Calculated properties

HISS predicts that gold incorporated on the nickel sublattice (Au_{Ni}) (site 1 of 2) in CaNi4O8 (R-3m) (substitution level 1/8) has a total magnetization of the cell of 5 Bohr magnetons and a largest on-site spin moment of 1.756 Bohr magnetons.
r2SCAN gives a neutral sulfur-site vacancy (V_{S}) (site 3 of 4) in Cd6ZnS7 (I-4m2) (28-atom host supercell, chemical potentials taken from the elemental phases) a formation enthalpy of 2.92 eV.
r2SCAN+rVV10 gives the (311) surface of NiSi2 (Fm-3m) (19.5 Å film) a surface energy σ of 1.64 J/m2.
rVV10 gives Fe2NiTe2 (Ibam) a magnetization M of 0.99 μ_B/atom.
PBEsol gives PtCu3Zn4 (Pmma) an electronic density of states near the Fermi level (within about 0.4 eV) of 0.294 states/eV per atom.
TM predicts that Co2AuCuSn4 (P-3m1) has an electronic density of states near the Fermi level (within about 0.2 eV) of 0.597 states/eV per atom.
PBEsol gives La2Sc4Ge3O2 (I4/mmm) an electronic density of states near the Fermi level (within about 0.4 eV) of 0.577 states/eV per atom, a shear modulus (VRH average) of 54.05 GPa, an aggregate Young's modulus Y (VRH) of 134.3 GPa, a C11 of 176.1 GPa, a C12 of 79.44 GPa and a C13 of 35.64 GPa.
PET-OMAD-S (machine-learned potential) gives a CdHg4SeTe4(100) slab (Imm2) (9.1 Å thick) a surface energy σ of 0.17 J/m2.